Simulation summary

At the r2SCAN level, the N_O-V_O associate in C-type Y2O3 (charge +1, atom: Y with 1 N at 2.17 Å and 4 O at 2.18 to 2.31 Å, 2.2 Å from the defect) shows a ground-state q_Bader(Y) of 2.05 e and an Y Bader charge variation ΔQ with respect to the perfect lattice of -0.15 e.